Mg3Cu8In (No. 156), Sn substituting for Mg (Sn_Mg) (next to 12 Cu, 1 In and 3 Mg), 1 in 9 by r2SCAN => lattice constant a 4.970 Å, lattice constant c 7.970 Å, mean distance from the doped site to its 16 nearest neighbours 2.941 Å, change in volume per atom 0.848 %
Ca2ScPd4Ge3 (No. 115) by r2SCAN => lattice constant a 4.200 Å, lattice constant c 10.93 Å
beta-bismuth niobate, Lu substituting for Bi (Lu_Bi) (6-fold site), 1 in 4 by HSE06 => lattice constant a 5.440 Å, lattice constant b 7.614 Å, lattice constant c 7.841 Å, mean distance from the doped site to its 6 nearest neighbours 2.285 Å, change in volume per atom -3.546 %
spinel MgV2O4, Ru substituting for Mg (Ru_Mg), 1 in 4 by PBEsol (remark: not the ground state; doubtful) => lattice constant a 8.369 Å, mean distance from the doped site to its 4 nearest neighbours 2.046 Å, change in volume per atom 0.930 %
wurtzite zinc selenide, Fe substituting for Zn (Fe_Zn), 25% Fe by r2SCAN => lattice constant a 4.000 Å, lattice constant c 6.593 Å, mean distance from the doped site to its 4 nearest neighbours 2.458 Å, change in volume per atom 0.342 %
CrNi5 (No. 123) by r2SCAN => lattice constant a 2.451 Å, lattice constant c 10.61 Å, density 9.002 g/cm³, mean distance to the nearest neighbour 2.450 Å, shortest distance between two atoms 2.449 Å
chalcopyrite ZnSiAs2 (I-42d), Co substituting for Si, 1 in 10 by r2SCAN => lattice constant a 5.577 Å, lattice constant c 10.99 Å, mean distance from the doped site to its 4 nearest neighbours 2.310 Å, change in volume per atom -0.435 %
ordered In0.75Ga0.25Bi (No. 215) by r2SCAN => lattice constant a 6.458 Å
Ba3Sr3As4P2 (No. 189), Cs substituting for Ba (Cs_Ba), 1 in 9 by r2SCAN => lattice constant a 8.446 Å, lattice constant c 6.458 Å, mean distance from the doped site to its 6 nearest neighbours 3.479 Å, change in volume per atom 1.075 %
chalcostibite copper antimony disulfide, W substituting for Cu (W_Cu), 1 in 8 by r2SCAN => lattice constant a 6.189 Å, lattice constant b 3.806 Å, lattice constant c 14.23 Å, mean distance from the doped site to its 4 nearest neighbours 2.392 Å, change in volume per atom -0.275 %
C40 CrSi2 (P6222), Bi substituting for Si, 1 in 18 by r2SCAN => lattice constant a 4.445 Å, lattice constant c 6.411 Å, mean distance from the doped site to its 10 nearest neighbours 2.655 Å, change in volume per atom 5.281 %
Pd3Sn2S2 (No. 199) by r2SCAN => lattice constant a 8.224 Å